{"formula": "wurtzite aluminum nitride", "sg": "#186", "case": "Mg_Al–C_N center, charge -1, spin 1/2, about C3v symmetry, nucleus: Al with 4 N at 1.88 to 1.90 Å, 4.25 Å from the atom with the most spin, mean of 6 alike", "xc": "HSE06", "remark": "the isotropic part lacks core polarization", "isotropic component of the aluminum-27 hyperfine interaction [MHz]": 0.76, "b(²⁷Al) = (A∥ − A_iso)/2 [MHz]": 0.42}
{"formula": "hydroxylated α-Al2O3(0001), with 15.3 bridging OH per nm²", "case": "band of the antisymmetric Al-O stretch of OH bonded to two Al (one mode per cell) at the reacting site after the step O-H* + O-HfCl3* → (O)2HfCl2* + HCl (earlier: HfCl4 binds at O-H and loses Cl as HCl), 1.4 nm² cell", "xc": "r2SCAN+rVV10", "remark": "the product may have lower forms; less sure, as it couples to atoms that were held", "assigned motion's contribution to the vibrational band [%]": 40}
{"formula": "gas-phase conversion of Ti(OH)2Cl2 to Ti(OH)3Cl via protonolysis by H2O with release of HCl", "xc": "ωB97X-D3(BJ)", "entropy of activation at 298 K with respect to the free reactants (singlet channel, 1 bar standard state) [J/(mol K)]": -147.6, "ΔZPE‡ (singlet, relative to separated reactants) [kJ/mol]": -4.0}
{"formula": "an N vacancy with added S near the interface of Si3N4 on the polar faces of GaN", "case": "1.2 Å into the amorphous Si3N4 from interface 1, the Ga face, (0001), of GaN against Si3N4", "xc": "HSE06", "remark": "one site in one model", "net spin polarization N↑ − N↓ in charge state +1 [Bohr magnetons]": 0.00, "minimum bond length at the S atom (S–Si bond), charge state +1 [Å]": 2.162, "IAO-based partial atomic charge on S at total charge +1 [e]": -0.25}
{"formula": "Si₂=O• centre in place of the Si₂=N• dangling bond near the interface of Si2N2O on Si(001)", "case": "d_int = 4.6 Å (in a-Si2N2O, from interface #1)", "xc": "HSE06", "remark": "one site in one model; shallow levels aren't counted", "charge state stable for all Fermi levels in the Si band gap [e]": 0.00}
{"formula": "Ga-Zn-O in the amorphous phase (Ga:Zn at. ratio 2:1)", "case": "O atom (bonded to 3 Ga; 3.09 Å from the defect) at an O vacancy holding one H (charge -1; as H on metal; the missing O was bonded to 3 Ga; nearest metals Ga at 1.5 Å, Ga at 2.0 Å, Zn at 2.7 Å, Ga at 2.8 Å and Zn at 3.4 Å)", "xc": "HSE06 on r2SCAN geometries", "remark": "such values missed their lab check; a learned potential made the glass; metals trap two of the electrons", "oxygen-17 quadrupolar coupling C_Q [MHz]": 5.46}
{"formula": "amorphous oxide with a metal composition of In:Ga:Zn = 1:2:1", "case": "In atom (bonded to 6 O; to 7 O without the defect; 2.33 Å from the defect) at an O vacancy (charge 0; the missing O was bonded to 1 In and 2 Ga; nearest metals Ga at 1.5 Å, Ga at 1.6 Å, In at 2.3 Å, Zn at 2.9 Å and Zn at 2.9 Å)", "xc": "HSE06 on r2SCAN geometries", "remark": "such values missed their lab check, which had only other elements; a learned potential made the glass", "C_Q(¹¹⁵In) [MHz]": -146}
{"formula": "gas-phase Hf(CH3)I3···Al(CH3)3 adduct formed prior to ligand exchange to Hf(CH3)2I2 and Al(CH3)2I", "case": "spin multiplicity 1", "xc": "PW6B95-D3(BJ)//ωB97X-D3(BJ)", "remark": "not checked against measurements", "ΔH(298 K) relative to separated reactants [kJ/mol]": -88.8}
{"formula": "O at a Σ = 19 (116)[1-10] symmetric tilt GB in body-centred cubic W", "case": "0.62 nm² per solute atom", "xc": "r2SCAN", "remark": "only its sign was checked against measurements; the host has moments that may be an artifact", "change in Griffith work of interfacial separation per solute atom (Rice-Wang, negative if embrittling), solute at the energetically preferred site on either fracture surface [eV]": -1.67, "ΔW_sep (solute at its lowest-energy fracture-surface site) [J/m2]": -0.43}
{"formula": "reaction Co(EtCp)2(g) + Al(CH3)3(g) → CoAl(s) + 19/9 cyclo[C(CHCH3)CHCHCHCH](g) + 11/18 H2(g) + 20/9 CH4(g)", "xc": "rev-vdW-DF2", "remark": "this method missed its lab check, putting depositions too far uphill", "ΔEel for the reaction [eV]": -0.28, "ΔG at 200 °C with each gas at 1 bar [eV]": -2.14, "ΔG at 300 °C with each gas at 1 bar [eV]": -2.49, "ΔG at 400 °C with each gas at 1 bar [eV]": -2.83}
{"formula": "interstitial oxygen near the interface between amorphous Al2O3 and the underlying amorphous InGaZn4O7", "case": "4.4 Å from interface 1 in a-Al2O3, bonded to 3 Al for q = +2 and to 4 Al for q = -2", "xc": "HSE06", "remark": "one site in one model; the defect moves or rebonds away from this site; this method missed its lab check; includes rebonding", "mass-weighted atomic displacement on charge capture or emission, ΔQ (0/-2) [amu^½ Å]": 22.4}
{"formula": "gaseous BMe2(OAc)", "case": "name: (acetato)dimethylborane", "xc": "binary-encounter-Bethe (BEB) theory on G0W0 levels//ωB97X-D3(BJ)", "remark": "not checked against measurements", "total electron-impact ionization cross section Q_ion(100 eV) [Å²]": 15.6, "total electron-impact ionization cross section Q_ion(200 eV) [Å²]": 12.7, "total electron-impact ionization cross section Q_ion(500 eV) [Å²]": 7.57, "total electron-impact ionization cross section Q_ion(1000 eV) [Å²]": 4.63}
{"formula": "vapor-phase conversion of Rh(CH2CHCH2)(CO) into RhH(CH2CHCH2)(CH3O)(CO) via CH3OH oxidative addition", "xc": "ωB97M-V//ωB97X-D3(BJ)", "Eckart tunnelling factor κ at 100 °C for the highest TS": 1.9, "Eckart tunnelling factor κ at 200 °C for the highest TS": 1.5, "Eckart tunnelling factor κ at 300 °C for the highest TS": 1.3, "Eckart tunnelling factor κ at 400 °C for the highest TS": 1.2}
{"formula": "reaction Cu(P(CH3)3)(acac)(g) + 2 Al(CH3)3(g) → CuAl(s) + Al(acac)(CH3)2(g) + P(CH3)3(g) + 4 CH3(g)", "case": "acac: acetylacetonate", "xc": "r2SCAN+rVV10//rev-vdW-DF2", "remark": "this method missed its lab check, putting depositions too far uphill", "ΔEel for the reaction [eV]": 3.52, "ΔG at 200 °C with each gas at 1 bar [eV]": 1.44, "ΔG at 300 °C with each gas at 1 bar [eV]": 1.09, "ΔG at 400 °C with each gas at 1 bar [eV]": 0.73}
{"formula": "β-gallium oxide", "case": "Li_i–Zn_Ga center, lowest-energy configuration for each charge state", "xc": "HSE06", "remark": "not checked against measurements", "change in defect formation energy at -1.5% volumetric strain under hydrostatic deformation, charge state 0 [meV]": 151, "change in defect formation energy at +1.5% volumetric strain under hydrostatic deformation, charge state 0 [meV]": -145, "strain-induced shift in formation energy under -2% in-plane biaxial strain on (001), charge state q = 0 [meV]": 413, "strain-induced shift in formation energy under +2% in-plane biaxial strain on (001), charge state q = 0 [meV]": -370, "ΔEf (q = 0) at -1% strain under uniaxial stress along [100] [meV]": 112, "ΔEf (q = 0) at +1% strain under uniaxial stress along [100] [meV]": -113}
{"formula": "SiH3N(CH3)2* → SiH2N(CH3)2* + H* step on Si-terminated TaSi2(10-12) at a CH3O precoverage of 7.9 nm⁻²", "case": "slab cell with a surface area of 1.53 nm²", "xc": "harmonic transition-state theory on r2SCAN+rVV10//rev-vdW-DF2", "remark": "the same calculation in rev-vdW-DF2 missed its lab check on clean surfaces' barriers; the layer has a lower arrangement that the search missed; the surface itself rearranges; counts from the reactant's rearranged layer; the top may be too high, as its layer is in a higher form than the reactant's; the search may have missed a lower arrangement of the layer; may include a further rebuilding of the surface; may be too fast, as any rise to the separated fragments isn't counted", "log10 of the reactive sticking probability at 300 °C, assuming no blocking by the layer": -10.4}